r²SCAN+rVV10 gives an unsupported 2-cation-layer (001) slab cleaved from ferroelectric o-ZrO2 (Pca21) (polar axis: c, in-plane lattice: relaxed, areas: as cut, surfaces: bare, face labels: by as-cut polarization) (remark: not checked against measurements; the film left that phase as it relaxed, and what it became depends on the search) a mean cation–anion bond length in cation layer 1 (numbered from the positively polarized face) of 2.057 angstrom and a mean cation–anion bond length in cation layer 2 (numbered from the positively polarized face) of 2.057 angstrom.
HSE06 on r²SCAN geometries gives an In atom (with a share of the trapped electrons; neighbours O at 2.09, 2.21, 2.23, 2.35 and 2.44 Å; nearest metal In at 2.84 Å; 2.16 Å from the defect) at an O vacancy (charge 0; the missing O was bonded to 2 In and 2 Zn; nearest metals In at 1.7 Å, In at 2.2 Å, Zn at 2.2 Å, Zn at 2.6 Å and In at 3.4 Å) in amorphous In-Ga-Zn oxide (In:Ga:Zn = 4:2:3) (remark: such values missed their lab check, which had only other elements; a learned potential made the glass) a C_Q (e²qQ/h) of ¹¹⁵In of -236 MHz and a quadrupolar asymmetry parameter ηQ of 0.85.
ωB97M-V//r²SCAN+rVV10 predicts that the reaction Al(NMe2)* + 2 F* → Al vacancy + AlF2(NMe2)(g) at a top Al atom (originally bonded to 5 F) on glassy AlF3 (simulation cell with a 1.39 nm² cross-section parallel to the surface) (remark: not checked against measurements; one site of one small amorphous model) has a desorption energy (E_des) of the etch product of 4.20 eV.
HSE06 on r²SCAN+rVV10 geometries gives wurtzite-structure GaN with 8.33% of its cation sites occupied by Sb (fully relaxed, one Ga44Sb4N48 SQS, lowest unconstrained polarization switching pathway found for 48 f.u.) (remark: not checked against measurements; the saddle is unconfirmed; may be too low) an energy barrier for polarization reversal of 96.7 meV per formula unit.